Calculated properties

Formula  Space group  Case  Functional  Remark  Result
monoclinic hafnium(IV) oxide  -  V(Hf) center, net spin 1 μB at charge +1 and 0 μB at charge 0  DD-r2SCAN  the same atoms are lower as another defect; the carrier changes its orbital on the way; the host also self-traps holes; such barriers missed their lab check, and real ones can be far lower  Marcus barrier for valence-band hole capture by the 0 charge state 0.00 eV
alpha-quartz silicon(IV) oxide  P3₂21  V(O) center, net spin 1 μB at charge +1 and 0 μB at charge 0, in a metastable form at charge 0  r²SCAN  one charge is never the lowest (negative U); such barriers missed their lab check, and real ones can be far lower  E_b (Marcus), electron capture, q = +1 0.17 eV; classical hole capture barrier at charge 0 from the configuration coordinate diagram 1.25 eV; Marcus barrier for valence-band hole capture by the 0 charge state 1.20 eV
diamond cubic elemental silicon  Fd3̄m  Pt(Si)–Hᵢ, net spin 0 μB at charge +1 and 1 μB at charge 0  HSE  other motions may carry the capture; such barriers missed their lab check, and real ones can be far lower  Marcus barrier for valence-band hole capture by the 0 charge state 0.04 eV